First-principles data

| Compound | Space group | System | Functional | Remark | Result |
|---|---|---|---|---|---|
| a-In–Ga–Zn–O with cation ratio In:Ga:Zn = 5:1:6 | - | In atom (neighbours O at 2.09, 2.15, 2.21, 2.22, 2.24 and 2.63 Å; nearest metal Zn at 3.13 Å; 5.18 Å from the defect) at an O vacancy holding one H (charge 0; as H on metal; the missing O was bonded to 1 In, 1 Ga and 2 Zn; nearest metals Ga at 1.6 Å, In at 2.0 Å, Zn at 2.6 Å, Zn at 2.7 Å and Zn at 2.7 Å) | HSE06 on r²SCAN geometries | a learned potential made the glass; it may ionize in a larger cell; this form is never the stable one in HSE06 | N$_{s}$↑ − N$_{s}$↓ in the atom's PAW sphere 0.005 electrons; p component of the local spin magnetization in the PAW sphere 0.002 electrons; d contribution to the atomic spin moment inside the PAW sphere 0.001 electrons |
| monoclinic HfO$_{2}$ | P2$_{1}$/c, no. 14 | pair made of lutetium at the hafnium position and indium at the hafnium position, total magnetic moment 1 μB for q = -1 and 0 μB for q = -2, metastable configuration at q = -1 | DD-r²SCAN | one charge is never the lowest (negative U); the pair isn't bound at some charges | charge-state transition level (2-/-) referenced to the VBM 1.17 eV; charge-state transition level (2-/-) under the CBM 5.41 eV |
| a-In–Ga–Zn–O with cation ratio In:Ga:Zn = 3:2:1 | - | hydroxyl's H at an O vacancy holding two H (charge +2) | HSE06 on r²SCAN geometries | such values missed their lab check, which had only other elements; a learned potential made the glass | ²H quadrupole coupling e²qQ/h (C_Q), average magnitude over 8 sites 0.225 MHz; magnitude of the ²H NQCC C_Q, lowest of 8 sites 0.096 MHz; max. absolute ²H QCC (C_Q, 8 sites) 0.301 MHz; spread (1 s.d.) in the absolute value of the nuclear quadrupole coupling constant C_Q of ²H among 8 sites 0.070 MHz; site-averaged ²H NMR quadrupolar coupling magnitude C_Q (3 sites whose oxygen is bonded to 2 indium and 1 gallium neighbours) 0.222 MHz; site-averaged ²H NMR quadrupolar coupling magnitude C_Q (4 sites whose oxygen is bonded to 1 indium and 1 gallium neighbours) 0.260 MHz |
| tetragonal Ti$_{2}$N | P4$_{2}$/mnm, no. 136 | argon interstitial defect, alternative low-energy configuration, Ar coordinated to 8 Ti and 4 N, 1.93 Å from the closest Ti site of the defect-free lattice | r2SCAN meta-GGA | - | energy quantum of the softest of the three localised argon vibrations with the host held fixed 24 meV; intermediate ħω of the three localized Ar modes in a rigid host lattice 44 meV; highest vibrational mode energy ħω of Ar (host atoms fixed) 44 meV |
| MoO$_{2}$Cl$_{2}$* → MoO$_{2}$Cl* + Cl* on Mo$_{3}$Si(110), Si-terminated, 3.7 N(CH$_{3}$)$_{2}$ nm⁻² precoverage | - | slab area 1.35 × 10⁻¹⁴ cm² per cell | harmonic transition-state theory on RPBE//rev-vdW-DF2 | the layer rearranges into a higher form than its reference, and a lower one may exist; the search may have missed a lower arrangement of the layer; may be too fast, as any rise to the separated fragments isn't counted; the reactant is unbound in this method, so this means little | log10 k$_{fwd}$ (s⁻¹) at 200 °C 6.6; log10 k$_{fwd}$ (s⁻¹) at 300 °C 7.7; log10 k$_{fwd}$ (s⁻¹) at 400 °C 8.5 |
| tetragonal Al$_{3}$Ti | I4/mmm, no. 139 | isolated [100] nanowire with a diameter of 1.58 nm, made, tI8 D0₂₂ lattice, 48 atoms per period along the axis, as Al$_{36}$Ti$_{12}$ | r2SCAN meta-GGA | this method missed its lab check on elements' work functions; magnetic here, unlike the bulk, perhaps spuriously | Φ 4.07 eV |
| reaction IrCl* → Ir* + Cl* on Al/Ir-terminated IrAl(110) precovered with 6.8 Al(CH3) per nm² | - | slab area 1.02 × 10⁻¹⁴ cm² per cell | RPBE//rev-vdW-DF2 | this method puts whole depositions too far uphill; the layer rearranges into a higher form than its reference, and a lower one may exist; an adsorbed state may be short-lived | reaction energy with each species adsorbed separately 1.99 eV |
| ScF$_{3}$(100) slab at its fivefold-coordinated site | - | ligand transfer F* + BBr3 → Br* + BFBr2, which hands Br to a top Sc atom (originally bonded to 5 F), periodic surface cell, 1.62 nm² in area | RPBE//r²SCAN+rVV10 | not checked against measurements | pre-reaction adsorption energy, negative for a bound state -0.16 eV; ΔE$_{rxn}$ (separated reactants → separated products) -0.33 eV; energy of reaction from the isolated reactants to the adsorbed products, without desorption -0.67 eV; desorption energy of the product molecule 0.33 eV |
| amorphous Ga-Zn-O with Ga:Zn = 1:2 | - | O atom (bonded to 1 Ga and 3 Zn at 1.85 to 2.13 Å), quenched sample no. 4, free of defects | HSE06 on r²SCAN geometries | such values missed their lab check; a learned potential made the glass | nuclear quadrupole coupling constant C_Q of ¹⁷O -2.40 MHz |
| bare RuAl(110) | - | ordered monolayer of the phosphonic acid C7H9O3P (R-PO(OH)2 → RPO3H* + ½ H2, R = benzyl) | r²SCAN+rVV10 on rev-vdW-DF2 geometries | not checked against measurements; r2SCAN+rVV10's magnetism here may be an artefact; a small difference, which magnifies errors | ΔE per added molecule (3.19 → 3.99 molecules/nm², ΔE < 0 favorable) -2.0 eV |
| clean GaN(10$\bar{1}$0) | - | ordered monolayer of the carboxylic acid C13H23F3O2 (R-COOH → RCOO* + H*, R = 12,12,12-trifluorododecyl, H* on a surface anion) | optB88-vdW on rev-vdW-DF2 geometries | this kind of calculation missed its lab check | energetically most favorable coverage on a per-molecule basis (out of 2.43, 3.04 and 4.06) 3.04 molecules/nm² |
| wurtzite AlN alloyed with Y at 8.33% of cation sites, with Y filling contiguous (0001) planes in turn | - | zero stress, Al$_{44}$Y$_{4}$N$_{48}$ supercell, homogeneous polarization switching via the layered hexagonal phase | r2SCAN meta-GGA | the same calculation in r2SCAN+rVV10 missed its lab check; real films switch at far lower fields | homogeneous-switching coercive field from the path's steepest slope, forward 30.1 MV/cm; E$_{c}$,int from the path's maximum slope, backward direction 30.1 MV/cm |
| WO$_{2}$F$_{2}$* dissociation into WO$_{2}$F* and F* on the Si-terminated (112) surface of tetragonal WSi$_{2}$ with 4.8 preadsorbed O atoms per nm² | - | slab area 1.24 × 10⁻¹⁴ cm² per cell | optB88-vdW//rev-vdW-DF2 | the same calculation in rev-vdW-DF2 missed its lab check on clean surfaces' barriers; the barrier may be too high, as the path starts above the reactants' lowest state; the saddle has no imaginary mode on a rigid slab; the surface itself rearranges | coverage-induced shift of the transition-state energy from its clean-surface value, both relative to the gas phase -0.31 eV |
| cubic Dy$_{2}$O$_{3}$ | Ia$\bar{3}$, no. 206 | chromium at the dysprosium position, 8a site, CN = 6 (O), d$_{avg}$ = 2.28 Å | DD-RSH-CAM | less sure for a partly filled d or f shell; the host's gap may be too wide; this method missed its lab check | charge-state transition level (+/2+) referenced to the VBM 1.23 eV; charge-state transition level (+/2+) under the CBM 5.49 eV; charge-state transition level (0/+) referenced to the VBM 1.60 eV; charge-state transition level (0/+) under the CBM 5.12 eV; charge-state transition level (-/0) referenced to the VBM 5.24 eV; charge-state transition level (-/0) under the CBM 1.48 eV |
| hexagonal Ti | P6$_{3}$/mmc, no. 194 | Ti-site Pt at the energy barrier top for 1/3[$\bar{1}$2$\bar{1}$0] shear on (10$\bar{1}$0) | PBEsol on r²SCAN geometries | not checked against measurements | segregation energy at the site closest to the fault plane (negative = bound) -0.072 eV; ΔE$_{seg}$ (most favorable site near the fault, negative = segregation favored) -0.297 eV |
| 3C-SiC | F$\bar{4}$3m, no. 216 | manganese at the silicon position, μ$_{tot}$(q = 0) = 3 μB, μ$_{tot}$(q = -1) = 4 μB | HSE06 hybrid DFT | - | generalised configuration coordinate offset ΔQ between the 0 and -1 charge states 0.81 amu^½ Å; maximum atomic displacement between charge states 0 and -1 0.07 Å |
| a single Ir adatom on diamond(111), with one H on each top C atom | - | - | rev-vdW-DF2 | the same calculation in r2SCAN+rVV10 missed its lab check on metal adatoms; it has partly or wholly broken a bond of the surface | adatom adsorption energy, E$_{ads}$ = E(slab+atom) − E(slab) − E(atom) -2.437 eV |
| reaction Si2H6* → 2 SiH3* on Si-terminated tetragonal MoSi2(112) precovered with 4.0 N(CH3)2 per nm² | - | slab area 1.24 × 10⁻¹⁴ cm² per cell | rev-vdW-DF2 | this method missed its lab check on clean surfaces' barriers; an adsorbed state may be short-lived; the barrier may be too high, as the path starts above the reactants' lowest state | E$_{TS}$ − E(separately adsorbed products) 1.75 eV |
| BP (F-43m) with 3.12% of the P atoms replaced by Te (1.3×10²¹ cm⁻³) | - | periodically doped with neutral impurities, r2SCAN cell parameters from before doping, excluding SOC | HSE06 on r²SCAN geometries | not checked against measurements | rms electron–impurity matrix element times supercell volume at momentum transfer 0.69 Å⁻¹, 0.04 eV from the band edge 18 eV Å³ |
| wurtzite AlN | - | pair made of a nitrogen vacancy and scandium at the aluminum position, charge +2, spin 1/2, about Cs symmetry, nucleus: Sc with 3 N at 2.01 to 2.06 Å, part of the defect and with the most spin | HSE06 hybrid DFT | transition-metal guests' couplings missed their lab check | a$_{iso}$(⁴⁵Sc) 191 MHz; ⁴⁵Sc dipolar hyperfine coupling constant T (A$_{∥}$ = a$_{iso}$ + 2T) 24.9 MHz |
| Si2N2O | Cmc21 | Al on Si's site next to Al on Si's site, charge -1, spin 1/2, about C1 symmetry, nucleus: N with 2 Si at 1.68 to 1.70 Å and 1 Al at 1.82 Å, 2.85 Å from the atom with the most spin | DD-PBE0 on HSE06 geometries | - | ¹⁴N Fermi contact hyperfine constant 5.95 MHz; dipolar hyperfine coupling T of ¹⁴N (A∥ = A$_{iso}$ + 2T) 1.75 MHz; ¹⁴N quadrupole coupling constant e²qQ/h -1.52 MHz; Voronoi atomic spin population ρ 0.031 electrons |
| cubic ZrC | Fm$\bar{3}$m, no. 225 | migration of the indium interstitial | r2SCAN meta-GGA | - | Bader atomic charge of indium in the transition-state configuration 0.62 e; magnetic moment of In at the transition state 0 μB; relaxation volume at the saddle point 29.3 Å³; nearest indium-carbon distance at the transition state 2.00 Å; nearest indium-zirconium distance at the transition state 2.36 Å |
| HfO$_{2}$ + 6.25 at.% Y + 6.25 at.% Ta (cation basis), orthorhombic Pbca, antipolar | - | on a (001) polar-phase template at 0% epitaxial strain, in its own energetically favored orientation, one Hf$_{28}$Y$_{2}$Ta$_{2}$O$_{64}$ quasirandom configuration | r²SCAN+rVV10 | not checked against measurements | energy relative to the polar orthorhombic Pca2_1 film -17.8 meV per formula unit |
| gaseous In(CH2tBu)Cl2 | - | name: dichloro(neopentyl)indium | G0W0@ωB97X-D3(BJ)//ωB97X-D3(BJ) | not checked against measurements | binding energy of occupied level 20 counted down from the HOMO, degenerate levels counted once 26.3 eV |